Simulation summary

| formula | space group | method | remark | mixing energy relative to InGa₅N₆ and InAl₅N₆ in the P31m structure [meV/atom] |
|---|---|---|---|---|
| InAl₃Ga₂N₆ | #8 | LDA | - | -5.662 |
| InAl2Ga3N6 | P1 | HSE06 | doubtful: it includes the strain energy of another functional's geometry | -1.579 |